Calculated properties

Q: What does rev-vdW-DF2+SOC give for FeCoPb (space group P6_3/mmc, No. 194)?
A: The magnetic moment is 1.15 μB per atom.

Q: What does DFT (LDA) give for BaCdNH (space group P63mc)?
A: The volume per atom is 17.7 Å³/atom.

Task: estimate the DFT-r2SCAN result for TlVF6 (space group R-3).
Answer: computed energy gap 2.32 eV

Q: What does MACE-MPA-0 (machine-learned potential) give for V2Ru (space group P-3m1)?
A: The incompressibility is 246 GPa.

Q: What does DFT-r2SCAN give for U2OsC2 (space group I4/mmm, No. 139) (+3.6% biaxial strain in the (001) plane) (remark: doubtful)?
A: The spin polarisation near the Fermi level is 59.25 %, the energy relative to the unstrained structure is 40.10 meV/atom and the mean in-plane stress σ∥ (positive = tensile) is 9.923 GPa.

Q: What does DFT-r2SCAN give for Ni3AuSn2 (space group P6_3/mmc, No. 194)?
A: The volume per atom is 16.5 Å³/atom.

Q: What does HSE03+SOC give for C4H5N3Se (space group P-1, No. 2)?
A: The computed energy gap is 4.28 eV.

Task: estimate the DFT-HSE06 result for Ag2CdSiSe2Te2 (space group Fmm2, No. 42) (+2% biaxial strain in the (001) plane).
Answer: computed lowest direct bandgap 0.979 eV, energy relative to the unstrained structure 3.067 meV/atom and mean in-plane stress σ∥ (positive = tensile) 0.939 GPa

Task: estimate the DFT-r2SCAN result for AuAl2S3I (space group Cm).
Answer: electron effective mass 0.24 mₑ

Q: What does DFT-PBEsol give for Mn5In (space group Cmmm)?
A: The volume per atom is 12.3 Å³/atom.

Q: What does DFT-HSE06 give for Ni2MnFe (space group Pmm2) (remark: doubtful: it includes the strain energy of another functional's geometry)?
A: The total-energy difference E − E(ordered Pmmm) is 46.97 meV/atom.

Task: estimate the MACE-MPA-0 (machine-learned potential) result for PtI2Br (space group C2/c, No. 15) (+1% biaxial strain in the (001) plane).
Answer: energy relative to the unstrained structure 0.219 meV/atom and mean in-plane stress σ∥ (positive = tensile) 0.099 GPa